* Hf1 Pd1 Ti1 [P4/mmm]: r²SCAN average volume per atom 17.6 Å³ per atom
* Fr1 O4 Pu1 [P4/mmm]: r2SCAN+U average volume per atom 19.0 Å³ per atom